Calculated properties

At the DFT-HSE06 level, ordered Hf₀.₅Zr₀.₅Mn₂ (#216) (remark: doubtful) shows a polycrystalline P-wave velocity of 4.788 km s⁻¹, a transverse elastic wave velocity in the polycrystal of 3.189 km s⁻¹ and a Debye temperature from elastic wave velocities of 395.0 K. According to DFT-PBEsol, MgRuSn₂O₆ (#12) has a polycrystalline P-wave velocity of 5.538 km s⁻¹, a transverse elastic wave velocity in the polycrystal of 2.745 km s⁻¹ and a Debye temperature from elastic wave velocities of 405.9 K.